Simulation summary

| compound | space group | case | theory | remark | mean distance to the nearest neighbour [Å] | distance between the film's outermost nuclei [Å] | shortest distance between two atoms [Å] |
|---|---|---|---|---|---|---|---|
| MnBiSe2Br | Pnma | (010) surface, 8.0 Å film | DFT-HSE06 | not the ground state | 2.600 | 6.738 | 2.513 |
| CdTlSbBr6 (11-20) surface | P312 | thickness t = 3.6 Å | DFT-HSE06 | - | 2.651 | 3.444 | 2.568 |